Computed values

[DD-r²SCAN] 2H-AlN, Y_Al-O_N, ground-state structure at each charge state q (remark: not checked against measurements): lowest principal value of the force dipole tensor at defect charge q = -1, Fermi level at the top of the valence band (positive when it dilates the crystal) = 15.7 eV, middle eigenvalue of the elastic dipole tensor, charge state -1, EF at the valence band maximum (positive for lattice expansion) = 28.6 eV, largest principal value of the elastic dipole tensor in charge state -1 with the Fermi level at the VBM (positive for lattice expansion) = 30.1 eV
[DD-r²SCAN] InGaZnO4 (P2/m), V_Ga-Hf_In, cation-ordered supercell, global-minimum configuration found per charge state (remark: not checked against measurements): lowest principal value of the force dipole tensor at defect charge q = -2, Fermi level at the top of the valence band (positive when it dilates the crystal) = -5.4 eV, middle eigenvalue of the elastic dipole tensor, charge state -2, EF at the valence band maximum (positive for lattice expansion) = 5.6 eV, largest principal value of the elastic dipole tensor in charge state -2 with the Fermi level at the VBM (positive for lattice expansion) = 12.4 eV
[HSE06 hybrid DFT] rock-salt MgO, N_O-F_O, ground-state structure at each charge state q (remark: not checked against measurements): minimum principal component of the elastic dipole tensor for q = 0 (positive = expansive) = 5.3 eV, intermediate eigenvalue of the elastic dipole tensor in charge state 0 (positive for lattice expansion) = 5.5 eV, highest principal component of the elastic dipole tensor, P_max (charge state 0, positive for expansion of the host) = 5.9 eV
[HSE06 hybrid DFT] 4H-SiC, point defect Hf_Si, ground-state structure at each charge state q (remark: not checked against measurements): minimum principal component of the elastic dipole tensor for q = 0 (positive = expansive) = 10.9 eV, intermediate eigenvalue of the elastic dipole tensor in charge state 0 (positive for lattice expansion) = 16.7 eV, highest principal component of the elastic dipole tensor, P_max (charge state 0, positive for expansion of the host) = 16.7 eV